Simulation summary

3C-silicon carbide, Al_C defect, 1 × 10^20 defects per cm^3, each with charge +1 and 2 unpaired electrons, no phonon scattering by free carriers
functional: PBEsol (partly with r²SCAN force constants) + T-matrix and Boltzmann transport
remark: the same calculation in r2SCAN missed its lab check on dopants that give free carriers; the defect's scattering is probably a little low; leaves out scattering by the defect's spin or reorientation; rough, as its electronic state depends on the k-points; sensitive to a small gap between the defect's levels
avg. phonon-defect relaxation rate 1/τ_def (f = 2 THz): 1.0 ns⁻¹
avg. phonon-defect relaxation rate 1/τ_def (f = 3 THz): 8.3 ns⁻¹
avg. phonon-defect relaxation rate 1/τ_def (f = 4 THz): 200 ns⁻¹
avg. phonon-defect relaxation rate 1/τ_def (f = 6 THz): 250 ns⁻¹
avg. phonon-defect relaxation rate 1/τ_def (f = 8 THz): 210 ns⁻¹
avg. phonon-defect relaxation rate 1/τ_def (f = 12 THz): 150 ns⁻¹

solid Ir(C15H23Si2)(cod) (C15H23Si2 has SMILES C[Si](C)(C)c1cc([Si](C)(C)C)[c-]2ccccc12), hypothetical P21/c molecular crystal with 4 formula units in the primitive cell, packing taken from the Co analog
functional: rev-vdW-DF2
mean Ir–C bond distance: 2.212 Å
shortest intermolecular hydrogen–hydrogen contact distance: 2.07 Å
smallest intermolecular C–H separation: 2.72 Å
shortest intermolecular carbon–carbon contact distance: 3.43 Å

Ga₂S₃ (monolayer, structure type α-In₂Se₃), uniform polarization reversal at fixed lattice, starting with the fourfold metal below and sixfold above, s is the path length over all atoms
functional: r²SCAN+rVV10
remark: not checked against measurements
energy relative to the start at s = 0.3 Å: 8.0 meV per 5-atom cell
energy relative to the start at s = 0.6 Å: 24.7 meV per 5-atom cell
energy relative to the start at s = 0.89 Å: 49.5 meV per 5-atom cell
energy relative to the start at s = 1.18 Å: 72.5 meV per 5-atom cell
energy relative to the start at s = 1.46 Å: 87.0 meV per 5-atom cell
energy relative to the start at s = 1.73 Å: 92.3 meV per 5-atom cell

bare Mo(110) slab, surface Mo atom (bonded to H and 10 Mo; level with the adsorbate-free surface's top heavy atom; one of 4 alike) beside the adsorbed product of the step H2 → H* + H* (H2 dissociates at a bond to H), adsorbed at a surface density of 0.89 × 10¹⁴ per cm²
functional: r²SCAN ΔSCF on r²SCAN+rVV10 geometries
remark: the product may have lower forms
binding energy Eb of the molybdenum 3d5/2 level with respect to the Fermi energy after calibration to one experimental line: 227.75 eV
Mo 3d5/2 chemical shift referenced to the substrate's own Mo 3d5/2 line: -0.14 eV
Mo 3d5/2 initial-state shift vs. the substrate line: 0.00 eV
Mo 3d5/2 core-level shift from the substrate line (final-state part only): -0.14 eV

wurtzite-structure AlN containing 16.7 at.% gallium and 16.7 at.% gadolinium relative to total cations, σ = 0, single SQS configuration, Al₃₂Ga₈Gd₈N₄₈
functional: LDA
remark: not checked against measurements
lattice parameter a: 3.218 Å
lattice constant c: 5.098 Å

Si(100)-(2×1) with every dimer capped by one OH and one H, the OH groups aligned on one side of the row, Si atom (in SiH3; bonded to 3 H, and to O of the surface) of reacted Si2H6 (split into SiH3 (on Si) and H4OSi (with OH from the slab, with no bond to the surface)), adsorbed at a surface density of 0.85 × 10¹⁴ per cm²
functional: PBEsol ΔSCF on r²SCAN+rVV10 geometries
remark: its lab check passed, but had no case like this; other products may be lower
Si 2p3/2 core-level binding energy (CLBE, from the surface's pre-adsorption vacuum level, aligned to one measured peak): 105.69 eV
Si 2p3/2 chemical shift referenced to the substrate's own Si 2p3/2 line: 1.98 eV

polar orthorhombic (Pca21) Hf₀.₅Zr₀.₅O₂ with La on 12.5% of the cation sites and compensating vacancies on 3.12% of the O sites, biaxially strained (0%) (111) film, one Hf₁₄Zr₁₄La₄O₆₂ special quasi-random supercell, monodomain state, direction 1 the long axis and direction 3 the polar axis, with P measured from fluorite
functional: r²SCAN+rVV10
frozen-ion elastic constant C33: 413 GPa

twin boundary on the (-201) plane of β-Ga₂O₃
functional: r²SCAN
remark: from thin grains and few k-points, so it can be tenths of an eV off
highest occupied state energy referenced to the bulk valence-band maximum: 0.09 eV
lowest empty level relative to the bulk CBM: -0.02 eV

gas-phase dissociative electron attachment e⁻ + Si(SiMe3)Cl3 → Si(SiMe3)Cl2⁻ + Cl
functional: r²SCAN-D4//ωB97X-D3(BJ)
remark: not checked against measurements
Eth (thermochemical, 0 K): 2.55 eV

gas-phase dissociative ionization e⁻ + TaF5(NHMe2) → TaF4(NHMe2) + F⁺ + 2 e⁻
functional: r²SCAN-D4//ωB97X-D3(BJ)
remark: not checked against measurements
Eth (thermochemical, 0 K): 23.93 eV

the gas-phase dissociative ionization e⁻ + SOCl2 → SOCl + Cl⁺ + 2 e⁻
functional: r²SCAN-D4//ωB97X-D3(BJ)
remark: not checked against measurements
Eth (thermochemical, 0 K): 15.27 eV

gallium antimonide (GaSb) [F-43m], Mg_Ga at the (111) CTB, rotation-type twin, total supercell charge -1
functional: r²SCAN
remark: not checked against measurements
dopant segregation energy at the site closest to the fault plane, taken from the side of the polar fault with the lower dopant energy, negative values meaning segregation is favored: -0.013 eV

gaseous BMe2(NHtBu)
functional: PBE0-D3(BJ)
molecular dipole: 1.33 D
HOMO energy level: -7.32 eV
computed E_LUMO − E_HOMO: 7.06 eV
ZPVE: 571.2 kJ/mol
standard absolute molar entropy, 298 K: 422 J/(mol K)
harmonic ν̃ of the most intense IR band: 1532 cm⁻¹

Ir(111), with a quarter layer of O in fcc hollows (2×2), O atom (bonded to C, and to Ir of the surface) of intact adsorbed acetic acid, coverage 0.98 per nm²
functional: r²SCAN on r²SCAN+rVV10 geometries
remark: at best metastable, as a reacted form is lower
ground-state partial charge on O from Bader analysis: -1.17 e
O Bader charge (core-hole state, incl. hole charge): -0.72 e
change in adsorbate Bader electron population from the ground state to the core-hole state (overestimates electron transfer): 0.49

anatase TiO₂ supercell of 8 formula units with 1 Al substituting for Ti and 1 F for O, stress-free Cm phase, most stable arrangement tested, ideal anatase frame with a ≤ b
functional: r²SCAN+rVV10
remark: not checked against measurements; includes local shifts around the defects
polar displacement parallel to a averaged over titanium sites: 0.019 Å
avg. Ti polar shift ∥ b: 0.000 Å
average c-axis polar displacement of titanium atoms: 0.049 Å
ionic contribution to the polarization based on formal charges: 7.6 μC/cm²

adsorbate-free cubic-phase TaN(100) with structural distortion, surface Ta atom (bonded to 5 N, and to C of the adsorbate; 0.6 Å below the adsorbate-free surface's top heavy atom; one of 2 alike) beside intact adsorbed hexafluoroacetylacetone (enol), adsorbed at a surface density of 0.65 × 10¹⁴ per cm²
functional: r²SCAN+rVV10
remark: the thin slab distorts; the surface is metastable, as it has a lower form
smallest bonded Ta–N distance: 2.21 Å
longest Ta–N bond: 2.31 Å
Ta–C bond length to the adsorbate: 2.34 Å